First-principles data

| formula | space group | system | method | remark | result |
|---|---|---|---|---|---|
| RhAl | Pm-3m | randomly placed interstitial C atoms, 6.1 per 100 lattice sites | r2SCAN on PBEsol geometries | a cell changed shape, which a film might not allow | electronic density of states at the Fermi energy, N(EF) 0.31 states/(eV atom) |
| WSi2 | I4/mmm, tetragonal | free-standing (110) slab, 1.36 nm thick,, 6 atomic layers | RPBE on rescaled r2SCAN geometries | - | electronic density of states at the Fermi energy, N(EF) 0.552 states/(eV atom) |
| Ir | Fm-3m, cubic | free-standing [110] NW (diameter 0.63 nm), 6 atoms per repeat | r²SCAN | the relaxation wasn't fully converged; magnetic here, unlike the bulk, perhaps spuriously; functionals differ widely on its moments | electronic density of states at the Fermi energy, N(EF) 1.10 states/(eV atom) |
| NbSi2 | P6222, hexagonal | vacancies created by randomly removing Si atoms, 5.8 per 100 lattice sites, or 9% of the Si sites | GGA-PBEsol | - | electronic density of states at the Fermi energy, N(EF) 0.39 states/(eV atom) |
| TiN | Fm-3m, cubic | free-standing [100] NW (diameter 0.96 nm), 32 atoms per repeat, as Ti16N16 | r²SCAN | magnetic here, unlike the bulk, perhaps spuriously; its moments gain little, and may vanish with more k-points | electronic density of states at the Fermi energy, N(EF) 0.377 states/(eV atom) |
| a-Ta54C36N10 | - | melt-quenched | LDA on PBEsol geometries | some light atoms bonded to each other; one sample is partly crystalline; a learned potential made the glass | Fermi-level density of states 0.36 states/(eV atom) |
| Al3Zr | I4/mmm, tetragonal | anti-site disordering, D023 structure, long-range order parameter 0.49, where 1 is ordered and 0 random | LDA on PBEsol geometries | a cell changed shape, which a film might not allow | electronic density of states at the Fermi energy, N(EF) 0.50 states/(eV atom); per-atom energy increase over the pristine crystal 0.250 eV atom⁻¹ |
| W5Si3 | I4/mcm | randomly placed Si atoms on W sites, 6.2 per 100 lattice sites, or 10% of the W sites | r2SCAN on PBEsol geometries | - | electronic density of states at the Fermi energy, N(EF) 0.49 states/(eV atom) |
| Pt | Fm-3m, cubic | free-standing (100) slab, 1.18 nm thick,, 6 atomic layers | RPBE on rescaled PBEsol geometries | - | electronic density of states at the Fermi energy, N(EF) 2.17 states/(eV atom) |
| MoSi2 | I4/mmm, tetragonal | randomly distributed substitutional Ge on Si sites, 5.8 per 100 lattice sites, or 9% of the Si sites | LDA on PBEsol geometries | - | electronic density of states at the Fermi energy, N(EF) 0.089 states/(eV atom) |
| Ta2N | P-3m1, trigonal | randomly distributed substitutional Si on Ta sites, 6.1 per 100 lattice sites, or 9% of the Ta sites | GGA-PBEsol | many defects may have changed form on relaxing; a cell changed shape, which a film might not allow | electronic density of states at the Fermi energy, N(EF) 0.41 states/(eV atom) |
| NiSi2 | Fm-3m, cubic | free-standing (111) slab, 1.86 nm thick,, 18 atomic layers, both faces Si-terminated and cut 0.78 Å above the next Ni layer | RPBE on rescaled r2SCAN geometries | - | electronic density of states at the Fermi energy, N(EF) 0.372 states/(eV atom) |
| TiSi2 | Fddd, orthorhombic | free-standing (010) slab, 0.62 nm thick,, with a the shortest axis and c the longest, 9 atomic layers, both faces Si-terminated and cut 0.72 Å above the next Ti layer | PBEsol on rescaled r2SCAN geometries | - | electronic density of states at the Fermi energy, N(EF) 0.611 states/(eV atom) |
| Mo3Al | Pm-3n, cubic | randomly distributed substitutional Mo on Al sites, 6.2 per 100 lattice sites, or 25% of the Al sites | r2SCAN on PBEsol geometries | - | electronic density of states at the Fermi energy, N(EF) 0.52 states/(eV atom) |
| TaAs | I41md, tetragonal | free-standing [110] NW (diameter 0.43 nm), 4 atoms per repeat, as Ta2As2 | r²SCAN | magnetic here, unlike the bulk, perhaps spuriously | electronic density of states at the Fermi energy, N(EF) 0.315 states/(eV atom) |
| TiAl | P4/mmm | randomly placed Al atoms on Ti sites, 2.9 per 100 lattice sites, or 6% of the Ti sites | r2SCAN on PBEsol geometries | - | electronic density of states at the Fermi energy, N(EF) 0.70 states/(eV atom) |